1. ZnGaInO₄ (#10), gallium vacancy defect, Ga and Zn ordered in rows, charge -2, spin 1/2, about Cs symmetry, nucleus: In with 6 O at 2.09 to 2.25 Å, 4.81 Å from the atom with the most spin, mean of 2 alike: r2SCAN on HSE06 geometries (remark: this charge is never the stable one; a lower, rearranged state exists; the state is in doubt) quadrupole coupling eQVzz/h of ¹¹⁵In 184 MHz, net spin on the atom (in its Voronoi cell) 0.000 electrons